Calculations on Al4As3Sb in R3m with PET-OMAD-S+D3(BJ) (machine-learned potential) yield a lowest zone-centre optic mode frequency (negative when imaginary) of 44.49 cm^-1.